First-principles data

formula	symmetry	functional	mean distance from the Al site to its 6 nearest neighbours [Å]
La₂Pd₄Pt₂Al	C2/m	DFT (r2SCAN)	2.521
Al₅HfN₆	C2/m	DFT (r2SCAN)	2.056
ScBi₃Al₂O₉	C2/m	DFT (PBEsol)	1.901
Al₃S₄	C2/m	DFT (r2SCAN)	2.472
Na₂AlFeO₄	P2/m	DFT (r2SCAN)	1.953
Al₂TaNbO₈	P2	DFT (r2SCAN)	1.914